Relaxed structures from a DFT study of Ge on Si's site at the Si core of the Frank partial of vacancy type in SiC (P63mc)

They can include metastable forms and reference structures, such as a clean host or a free molecule. Learned potentials proposed many of the starting structures, and made any amorphous part.

The defect in the dipole's cell (C360GeSi359), relaxed in r2SCAN:
720
Lattice="15.9459 -19.0004 0.0069 16.0182 19.0004 0.1043 0 0 12.3107" pbc="T T T"
Si 19.469 -8.438 0.047
C 14.194 -6.488 0.05
C 19.468 -6.55 0.066
Si 15.98 -5.93 0.068
Si 21.217 -5.869 0.067
C 16.031 -4.06 0.105
C 21.254 -4.001 0.095
C 10.71 -3.707 0.067
Si 17.795 -3.438 0.111
Si 12.549 -3.336 0.104
C 8.989 2.863 0.12
Si 21.249 3.992 0.147
C 10.689 5.602 0.117
Si 7.117 5.744 0.067
C 16.012 5.929 0.124
C 21.276 5.853 0.107
Si 12.46 6.371 0.12
Si 17.771 6.572 0.116
C 7.126 7.652 0.065
C 12.471 8.248 0.097
C 17.769 8.464 0.091
Si 10.663 8.675 0.087
Si 15.992 9.078 0.091
C 10.669 10.554 0.065
C 17.875 -1.565 0.151
C 12.693 -1.511 0.188
Si 10.982 -0.871 0.237
Si 16.134 -0.936 0.162
Si 21.358 -0.909 0.151
C 16.127 0.929 0.194
Si 14.391 1.549 0.209
Si 19.539 1.553 0.224
C 14.296 3.408 0.163
C 19.493 3.423 0.157
Si 10.735 3.743 0.155
Si 16.033 4.056 0.154
C 11.044 0.917 0.295
C 21.276 0.92 0.305
Si 9.224 1.023 0.399
Si 6.354 0.231 1.222
C 4.491 -0.357 1.343
C 25.256 0.47 1.345
C 7.998 -3.315 1.405
C 2.627 -2.901 1.443
Si 4.456 -2.305 1.416
Si 0.787 0.324 1.423
C 16.781 -16.753 1.468
C 18.616 -14.202 1.519
C 13.232 -14.036 1.499
Si 15.031 -13.488 1.512
Si 20.405 -13.521 1.547
C 15.041 -11.57 1.542
C 9.73 -11.096 1.518
Si 13.285 -10.821 1.536
C 7.945 -8.384 1.501
Si 11.513 -8.145 1.538
C 6.165 -5.672 1.476
Si 7.97 -5.222 1.461
Si 24.229 -1.095 1.539
C 30.891 -0.306 1.535
Si 27.184 0.534 1.477
C 6.348 2.284 1.479
Si 2.663 2.877 1.468
C 20.399 -11.592 1.574
Si 18.606 -10.998 1.561
C 18.596 -9.098 1.581
C 13.265 -8.929 1.554
C 23.923 -8.74 1.601
Si 16.827 -8.458 1.577
Si 22.105 -8.323 1.596
C 16.84 -6.568 1.604
C 22.045 -6.466 1.611
C 11.519 -6.264 1.556
Si 18.605 -5.939 1.614
Si 13.338 -5.831 1.592
Ge 23.85 -5.717 1.6
C 18.647 -4.065 1.643
C 13.398 -3.983 1.639
C 23.844 -3.828 1.598
Si 20.397 -3.405 1.642
Si 9.817 -3.01 1.61
Si 25.51 -2.96 1.592
C 29.11 -2.934 1.566
C 27.365 2.523 1.561
Si 29.186 3.027 1.574
Si 8.038 3.305 1.632
Si 23.877 3.803 1.577
C 8.029 5.216 1.618
C 23.933 5.65 1.588
Si 25.754 6.006 1.601
Si 9.776 6.094 1.647
Si 20.415 6.51 1.643
C 9.796 7.979 1.629
Si 7.981 8.376 1.606
C 15.125 8.421 1.635
C 20.418 8.393 1.621
Si 23.994 8.726 1.608
Si 13.331 8.938 1.631
Si 18.656 9.078 1.625
C 13.321 10.839 1.608
C 18.642 10.977 1.606
Si 11.512 11.293 1.602
Si 22.202 11.418 1.602
Si 16.859 11.633 1.603
C 11.495 13.211 1.589
C 16.842 13.556 1.582
Si 13.218 14.087 1.58
Si 18.639 14.174 1.575
Si 14.971 16.755 1.553
Si 15.183 -3.418 1.65
C 15.279 -1.554 1.699
C 20.493 -1.543 1.684
Si 13.552 -0.916 1.725
Si 18.733 -0.937 1.695
Si 16.96 1.562 1.733
C 11.681 3.319 1.706
C 16.897 3.438 1.697
C 22.093 3.362 1.69
Si 13.412 3.987 1.697
Si 18.642 4.057 1.692
C 13.374 5.838 1.664
C 18.641 5.933 1.659
Si 15.127 6.535 1.659
C 9.951 -1.18 1.805
C 13.57 0.926 1.758
C 18.697 0.928 1.752
Si 11.83 1.505 1.809
Si 22.167 1.518 1.883
C 8.765 -0.069 2.046
C 7.282 -0.559 2.61
Si 24.477 1.28 2.832
Si 7.18 -2.509 2.899
Si 3.565 0.305 2.916
C 14.039 -16.691 3.003
Si 15.872 -16.098 3.012
C 15.912 -14.173 3.046
Si 12.381 -13.296 3.043
Si 8.846 -7.846 3.04
C 8.832 -5.947 3.018
Si 5.313 -4.946 3.006
C 5.345 -3.002 2.966
C 1.717 -0.325 2.952
C 28.058 -0.269 3.039
C 3.585 2.236 2.998
Si 5.403 2.907 3.026
Si 17.712 -13.557 3.062
C 17.716 -11.638 3.093
C 12.383 -11.382 3.07
Si 15.941 -10.97 3.087
Si 21.262 -10.891 3.124
Si 10.637 -10.567 3.06
C 15.934 -9.074 3.109
C 21.247 -9.006 3.133
C 10.6 -8.675 3.07
Si 14.177 -8.366 3.101
Si 19.469 -8.438 3.128
C 14.194 -6.488 3.128
Si 15.98 -5.93 3.147
Si 10.661 -5.57 3.095
Si 26.532 -5.27 3.143
C 10.71 -3.706 3.145
Si 22.988 -3.301 3.141
C 26.496 -3.339 3.13
Si 28.16 -2.334 3.101
C 23.155 -1.407 3.115
Si 29.959 0.356 3.071
C 24.698 3.097 3.095
Si 26.543 3.327 3.111
C 5.382 4.869 3.079
C 26.601 5.25 3.135
Si 7.117 5.744 3.144
Si 23.074 6.332 3.139
C 7.126 7.652 3.142
C 23.077 8.207 3.145
C 10.669 10.554 3.143
C 21.304 10.849 3.143
C 15.975 10.981 3.147
Si 14.176 11.551 3.142
Si 19.538 11.588 3.141
C 14.148 13.493 3.122
C 19.528 13.508 3.119
Si 15.929 14.188 3.117
C 15.903 16.117 3.095
Si 17.727 16.751 3.083
Si 24.806 -8.051 3.151
C 19.468 -6.55 3.156
C 24.835 -6.186 3.191
Si 21.217 -5.869 3.16
C 16.031 -4.06 3.183
C 21.254 -4.001 3.172
Si 17.795 -3.438 3.189
Si 12.549 -3.336 3.182
C 17.875 -1.565 3.229
Si 16.134 -0.936 3.24
Si 21.358 -0.909 3.23
C 8.989 2.863 3.197
C 14.296 3.408 3.242
C 19.493 3.424 3.235
Si 10.735 3.743 3.232
Si 21.249 3.992 3.225
Si 16.033 4.056 3.232
C 10.689 5.602 3.194
C 16.012 5.929 3.202
C 21.276 5.853 3.184
Si 12.46 6.371 3.198
Si 17.771 6.572 3.194
C 12.471 8.248 3.175
C 17.769 8.464 3.169
Si 10.663 8.675 3.165
Si 21.321 8.958 3.156
Si 15.992 9.078 3.169
C 12.693 -1.511 3.265
Si 10.982 -0.871 3.314
C 16.127 0.929 3.272
Si 14.391 1.549 3.287
Si 19.539 1.553 3.301
C 11.044 0.917 3.373
C 21.275 0.92 3.383
Si 9.224 1.023 3.477
Si 6.354 0.231 4.3
C 4.491 -0.357 4.421
C 25.259 0.464 4.423
C 16.781 -16.753 4.545
Si 7.97 -5.222 4.539
C 7.998 -3.315 4.483
C 2.627 -2.901 4.52
Si 4.456 -2.305 4.494
Si 0.787 0.324 4.501
Si 2.663 2.876 4.546
C 18.616 -14.202 4.597
C 13.232 -14.037 4.577
Si 15.03 -13.488 4.59
Si 20.405 -13.521 4.626
C 15.041 -11.57 4.62
C 9.73 -11.096 4.595
Si 18.606 -10.999 4.64
Si 13.285 -10.821 4.613
C 13.264 -8.929 4.632
C 7.945 -8.384 4.578
Si 11.513 -8.145 4.616
C 11.519 -6.264 4.634
C 6.165 -5.672 4.553
C 29.111 -2.934 4.644
Si 24.229 -1.099 4.619
C 30.891 -0.306 4.613
Si 27.185 0.533 4.556
C 6.348 2.284 4.557
C 27.365 2.523 4.639
Si 14.972 16.755 4.631
C 20.399 -11.593 4.653
C 18.595 -9.099 4.66
C 23.924 -8.754 4.682
Si 16.827 -8.458 4.656
Si 22.118 -8.31 4.673
C 16.839 -6.569 4.684
C 22.117 -6.44 4.687
Si 18.603 -5.938 4.695
Si 13.338 -5.831 4.67
Si 23.866 -5.71 4.692
C 18.646 -4.065 4.721
C 13.398 -3.983 4.717
C 23.843 -3.889 4.675
Si 15.183 -3.418 4.728
Si 20.396 -3.405 4.72
Si 9.817 -3.01 4.687
Si 25.497 -2.975 4.67
Si 29.186 3.027 4.651
Si 8.038 3.306 4.71
Si 23.877 3.803 4.655
C 8.029 5.216 4.696
C 23.933 5.65 4.666
C 13.373 5.839 4.742
C 18.642 5.932 4.736
Si 25.754 6.006 4.678
Si 9.777 6.094 4.725
Si 15.127 6.535 4.737
Si 20.415 6.51 4.721
C 9.797 7.977 4.706
Si 7.981 8.369 4.685
C 15.125 8.421 4.713
C 20.418 8.393 4.699
Si 23.994 8.726 4.686
Si 13.331 8.939 4.709
Si 18.656 9.078 4.703
C 13.322 10.839 4.686
C 18.642 10.977 4.684
Si 11.514 11.295 4.68
Si 22.202 11.418 4.679
Si 16.859 11.633 4.681
C 11.506 13.213 4.672
C 16.842 13.556 4.66
Si 13.222 14.087 4.661
Si 18.639 14.174 4.653
C 15.279 -1.554 4.777
C 20.492 -1.544 4.762
Si 13.552 -0.916 4.803
Si 18.732 -0.937 4.772
C 13.57 0.926 4.835
C 18.697 0.928 4.83
Si 16.96 1.562 4.811
C 11.681 3.32 4.784
C 16.897 3.438 4.774
C 22.093 3.362 4.768
Si 13.412 3.988 4.775
Si 18.642 4.056 4.769
C 9.951 -1.18 4.882
Si 11.83 1.505 4.887
Si 22.167 1.516 4.96
C 8.765 -0.069 5.124
C 7.282 -0.558 5.688
Si 24.479 1.278 5.909
C 5.345 -3.002 6.044
Si 7.18 -2.509 5.977
C 1.717 -0.325 6.03
Si 3.565 0.305 5.994
C 14.039 -16.691 6.081
Si 15.872 -16.098 6.09
C 15.912 -14.173 6.124
Si 17.711 -13.557 6.139
Si 12.381 -13.296 6.121
C 12.383 -11.383 6.148
Si 10.637 -10.567 6.137
C 10.599 -8.675 6.148
Si 8.846 -7.846 6.117
C 8.832 -5.947 6.096
Si 5.313 -4.946 6.084
C 28.058 -0.269 6.117
Si 29.959 0.356 6.149
C 3.585 2.236 6.076
Si 5.403 2.906 6.104
C 17.715 -11.639 6.171
Si 15.941 -10.97 6.165
Si 21.263 -10.888 6.2
C 15.933 -9.075 6.187
C 21.251 -8.999 6.207
Si 14.176 -8.366 6.179
Si 19.472 -8.437 6.204
Si 24.798 -8.043 6.22
C 14.193 -6.488 6.206
C 19.479 -6.548 6.228
C 24.8 -6.171 6.223
Si 15.979 -5.93 6.225
Si 21.234 -5.867 6.23
Si 10.66 -5.57 6.173
Si 26.524 -5.269 6.213
C 10.709 -3.706 6.223
Si 22.99 -3.315 6.214
C 26.493 -3.339 6.206
Si 28.158 -2.334 6.177
C 23.156 -1.419 6.189
C 24.698 3.096 6.172
Si 26.543 3.327 6.188
C 5.382 4.869 6.157
C 26.601 5.249 6.213
Si 7.117 5.743 6.222
Si 23.074 6.332 6.217
C 7.126 7.65 6.221
C 23.077 8.207 6.223
C 17.769 8.464 6.247
Si 10.66 8.679 6.242
Si 21.322 8.958 6.233
Si 15.992 9.078 6.247
C 10.663 10.561 6.221
C 21.304 10.849 6.221
C 15.976 10.981 6.225
Si 14.176 11.551 6.22
Si 19.539 11.588 6.218
C 14.151 13.493 6.201
C 19.529 13.508 6.196
Si 15.931 14.188 6.196
C 15.903 16.117 6.173
Si 17.727 16.751 6.161
C 16.03 -4.06 6.261
C 21.253 -4 6.25
Si 17.794 -3.438 6.267
Si 12.549 -3.336 6.26
C 17.874 -1.565 6.307
C 12.693 -1.511 6.343
Si 16.134 -0.935 6.318
Si 21.36 -0.913 6.307
C 8.989 2.863 6.275
C 14.295 3.409 6.319
C 19.494 3.422 6.312
Si 10.735 3.743 6.31
Si 21.249 3.992 6.303
Si 16.033 4.056 6.31
C 10.689 5.602 6.272
C 16.011 5.929 6.28
C 21.276 5.853 6.262
Si 12.458 6.373 6.275
Si 17.771 6.572 6.271
C 12.469 8.251 6.253
Si 10.982 -0.871 6.392
C 16.127 0.93 6.35
Si 14.391 1.549 6.364
Si 19.541 1.552 6.379
C 11.044 0.917 6.451
C 21.277 0.917 6.46
Si 9.224 1.023 6.554
Si 6.355 0.231 7.378
C 4.492 -0.357 7.499
C 25.258 0.462 7.5
C 16.781 -16.753 7.623
C 6.165 -5.672 7.631
Si 7.97 -5.222 7.617
C 7.998 -3.315 7.561
C 2.628 -2.901 7.598
Si 4.456 -2.305 7.572
Si 0.787 0.324 7.579
Si 27.185 0.532 7.633
C 6.349 2.284 7.634
Si 2.663 2.877 7.623
C 18.616 -14.202 7.674
C 13.232 -14.037 7.655
Si 15.03 -13.488 7.667
Si 20.405 -13.521 7.703
C 15.04 -11.57 7.697
C 20.4 -11.591 7.729
C 9.73 -11.096 7.673
Si 18.606 -10.998 7.717
Si 13.285 -10.822 7.691
C 18.596 -9.098 7.736
C 13.264 -8.93 7.71
Si 16.828 -8.458 7.732
C 7.945 -8.384 7.656
Si 11.513 -8.145 7.694
C 11.518 -6.264 7.712
Si 13.337 -5.831 7.747
Si 25.497 -2.977 7.747
C 29.11 -2.934 7.721
Si 24.229 -1.103 7.694
C 30.891 -0.306 7.691
C 27.364 2.522 7.717
Si 29.186 3.027 7.729
Si 23.877 3.803 7.732
C 23.933 5.649 7.743
C 11.499 13.213 7.744
C 16.843 13.556 7.737
Si 13.22 14.087 7.736
Si 18.64 14.174 7.73
Si 14.972 16.755 7.708
C 23.924 -8.751 7.756
Si 22.117 -8.308 7.751
C 16.842 -6.568 7.76
C 22.117 -6.439 7.766
Si 18.608 -5.938 7.77
Si 23.865 -5.711 7.756
C 18.646 -4.065 7.798
C 13.398 -3.982 7.794
C 23.843 -3.89 7.753
Si 15.182 -3.418 7.806
Si 20.396 -3.405 7.798
Si 9.817 -3.01 7.765
C 20.492 -1.544 7.84
Si 18.733 -0.937 7.85
Si 8.038 3.305 7.788
C 22.093 3.361 7.846
Si 18.642 4.056 7.847
C 8.029 5.215 7.774
C 13.373 5.84 7.819
C 18.642 5.932 7.814
Si 25.754 6.006 7.756
Si 9.777 6.094 7.802
Si 15.126 6.535 7.814
Si 20.415 6.51 7.799
C 9.797 7.979 7.784
Si 7.981 8.371 7.761
C 15.124 8.422 7.79
C 20.418 8.393 7.777
Si 23.994 8.726 7.763
Si 13.33 8.94 7.787
Si 18.656 9.078 7.781
C 13.32 10.84 7.763
C 18.643 10.977 7.761
Si 11.511 11.297 7.757
Si 22.202 11.418 7.757
Si 16.859 11.633 7.759
C 15.279 -1.554 7.854
Si 13.551 -0.916 7.88
C 13.57 0.926 7.913
C 18.698 0.928 7.908
Si 16.96 1.562 7.888
C 11.681 3.319 7.861
C 16.897 3.438 7.852
Si 13.411 3.988 7.853
C 9.951 -1.18 7.96
Si 11.83 1.505 7.964
Si 22.168 1.516 8.038
C 8.765 -0.069 8.202
C 7.282 -0.558 8.766
Si 24.478 1.278 8.986
C 5.345 -3.002 9.122
Si 7.18 -2.509 9.055
C 1.717 -0.325 9.108
Si 3.565 0.305 9.071
C 14.039 -16.691 9.159
Si 15.872 -16.098 9.168
C 15.912 -14.173 9.201
Si 17.711 -13.557 9.217
Si 12.381 -13.296 9.199
C 17.715 -11.639 9.248
C 12.383 -11.383 9.225
Si 15.941 -10.97 9.242
Si 10.637 -10.567 9.215
C 10.599 -8.675 9.226
Si 8.846 -7.846 9.195
C 8.832 -5.947 9.174
Si 5.313 -4.946 9.162
C 28.058 -0.269 9.194
Si 29.959 0.356 9.227
C 3.585 2.236 9.154
Si 5.403 2.906 9.181
C 24.698 3.096 9.249
C 5.382 4.869 9.234
C 15.903 16.117 9.25
Si 17.727 16.751 9.238
Si 21.263 -10.888 9.277
C 15.933 -9.075 9.263
C 21.251 -8.999 9.285
Si 14.177 -8.366 9.256
Si 19.472 -8.437 9.282
Si 24.798 -8.043 9.294
C 14.193 -6.488 9.283
C 19.479 -6.548 9.305
C 24.801 -6.171 9.286
Si 15.979 -5.93 9.301
Si 21.234 -5.868 9.308
Si 10.66 -5.57 9.25
Si 26.524 -5.269 9.288
C 16.03 -4.06 9.338
C 21.253 -4 9.328
C 10.709 -3.706 9.301
Si 17.794 -3.438 9.344
Si 12.549 -3.336 9.337
Si 22.99 -3.315 9.291
C 26.493 -3.339 9.283
Si 28.158 -2.334 9.255
C 23.156 -1.419 9.265
Si 26.543 3.327 9.266
C 26.601 5.249 9.29
C 10.689 5.602 9.35
Si 7.117 5.743 9.299
C 21.276 5.853 9.339
Si 23.074 6.333 9.294
Si 17.771 6.572 9.349
C 7.126 7.65 9.297
C 23.077 8.207 9.301
C 12.469 8.251 9.33
C 17.769 8.464 9.324
Si 10.66 8.679 9.32
Si 21.322 8.958 9.311
Si 15.992 9.078 9.324
C 10.663 10.561 9.298
C 21.304 10.849 9.298
C 15.976 10.981 9.302
Si 14.176 11.551 9.297
Si 19.539 11.588 9.296
C 14.151 13.493 9.276
C 19.529 13.508 9.274
Si 15.931 14.188 9.272
C 17.874 -1.565 9.384
C 12.693 -1.511 9.421
Si 16.134 -0.935 9.395
Si 21.36 -0.913 9.385
C 16.127 0.93 9.428
Si 14.391 1.549 9.442
C 8.989 2.863 9.353
C 14.295 3.409 9.397
C 19.494 3.422 9.39
Si 10.735 3.743 9.388
Si 21.249 3.992 9.38
Si 16.033 4.056 9.387
C 16.011 5.929 9.357
Si 12.458 6.373 9.353
Si 10.982 -0.871 9.47
C 11.044 0.917 9.528
C 21.277 0.917 9.538
Si 19.541 1.552 9.457
Si 9.224 1.023 9.632
Si 6.354 0.231 10.456
C 7.998 -3.315 10.639
Si 4.456 -2.305 10.649
C 4.491 -0.357 10.577
C 25.258 0.464 10.578
C 16.781 -16.753 10.701
C 13.232 -14.037 10.732
Si 15.03 -13.488 10.745
C 7.945 -8.384 10.734
C 6.165 -5.672 10.709
Si 7.97 -5.222 10.694
C 2.627 -2.901 10.676
Si 0.787 0.324 10.656
Si 27.185 0.533 10.71
C 6.348 2.284 10.712
Si 2.663 2.877 10.701
C 18.616 -14.202 10.752
Si 20.405 -13.521 10.78
C 15.041 -11.57 10.775
C 20.399 -11.592 10.805
C 9.73 -11.096 10.751
Si 18.606 -10.999 10.794
Si 13.285 -10.821 10.769
C 18.595 -9.099 10.813
C 13.264 -8.929 10.787
C 23.924 -8.754 10.83
Si 16.827 -8.458 10.809
Si 22.118 -8.31 10.829
Si 11.513 -8.145 10.771
C 16.839 -6.569 10.835
C 22.117 -6.44 10.845
C 11.519 -6.264 10.789
Si 18.603 -5.938 10.844
Si 13.338 -5.831 10.824
Si 23.866 -5.71 10.82
C 23.843 -3.889 10.831
Si 9.817 -3.01 10.843
Si 25.498 -2.975 10.824
C 29.111 -2.934 10.797
Si 24.23 -1.1 10.77
C 30.891 -0.306 10.768
C 27.365 2.523 10.794
Si 29.186 3.027 10.807
Si 23.877 3.804 10.81
C 23.933 5.65 10.821
Si 25.754 6.006 10.834
Si 7.981 8.369 10.837
Si 23.994 8.726 10.841
C 13.322 10.839 10.84
C 18.642 10.977 10.839
Si 11.514 11.295 10.834
Si 22.202 11.418 10.835
Si 16.859 11.633 10.836
C 11.506 13.213 10.816
C 16.842 13.556 10.815
Si 13.222 14.087 10.811
Si 18.639 14.174 10.808
Si 14.972 16.755 10.786
C 18.646 -4.065 10.876
C 13.398 -3.983 10.872
Si 15.183 -3.418 10.883
Si 20.396 -3.405 10.875
C 15.279 -1.554 10.932
C 20.492 -1.544 10.917
Si 18.732 -0.937 10.928
Si 8.038 3.306 10.865
C 11.681 3.32 10.939
C 16.897 3.438 10.93
C 22.093 3.362 10.923
Si 13.412 3.988 10.93
Si 18.642 4.056 10.924
C 8.029 5.216 10.851
C 13.373 5.839 10.896
C 18.642 5.932 10.891
Si 9.777 6.094 10.88
Si 15.127 6.535 10.892
Si 20.415 6.51 10.876
C 9.797 7.977 10.862
C 15.125 8.421 10.867
C 20.418 8.393 10.854
Si 13.331 8.939 10.864
Si 18.656 9.078 10.858
C 9.951 -1.18 11.038
Si 13.552 -0.916 10.958
C 13.57 0.926 10.991
C 18.697 0.928 10.985
Si 11.83 1.505 11.042
Si 16.96 1.562 10.966
Si 22.168 1.517 11.116
C 8.765 -0.069 11.279
C 7.282 -0.559 11.843
Si 7.18 -2.509 12.132
Si 3.565 0.305 12.149
Si 24.477 1.28 12.063
C 14.039 -16.691 12.236
Si 15.872 -16.098 12.245
Si 5.313 -4.946 12.24
C 5.345 -3.002 12.199
C 1.717 -0.325 12.185
C 3.585 2.236 12.231
C 15.912 -14.173 12.279
Si 17.712 -13.557 12.294
Si 12.381 -13.296 12.276
C 17.716 -11.638 12.326
C 12.383 -11.382 12.303
Si 15.941 -10.97 12.319
Si 10.637 -10.567 12.293
C 15.934 -9.074 12.341
C 10.6 -8.675 12.303
Si 14.177 -8.366 12.334
Si 8.846 -7.846 12.273
C 24.835 -6.186 12.319
C 8.832 -5.947 12.251
Si 10.661 -5.57 12.328
Si 28.16 -2.334 12.331
C 23.156 -1.407 12.339
C 28.058 -0.269 12.272
Si 29.959 0.356 12.304
Si 5.403 2.907 12.259
C 24.698 3.098 12.326
Si 26.543 3.328 12.344
C 5.382 4.869 12.312
C 15.903 16.117 12.328
Si 17.727 16.751 12.316
Si 21.262 -10.891 12.352
C 21.247 -9.005 12.359
Si 24.806 -8.05 12.363
Si 26.533 -5.27 12.359
Si 22.988 -3.301 12.364
C 26.496 -3.338 12.359
C 26.601 5.25 12.368
Si 23.074 6.332 12.372
C 23.077 8.207 12.378
Si 21.321 8.958 12.389
C 21.304 10.849 12.376
C 15.975 10.981 12.38
Si 14.176 11.551 12.375
Si 19.538 11.588 12.374
C 14.148 13.493 12.355
C 19.528 13.508 12.352
Si 15.929 14.188 12.35
